Computed values

RuAl (ruthenium monoaluminide) (Pm-3m, #221), vacancies created by randomly removing Al atoms, 11.8 per 100 lattice sites, i.e. 24% of the Al sublattice, ferromagnetic initialization by PBEsol (remark: relaxed without spin) => smallest nearest-neighbour separation between aluminum atoms 2.66 Å, shortest Al–Ru distance 2.40 Å, smallest nearest-neighbour separation between ruthenium atoms 2.26 Å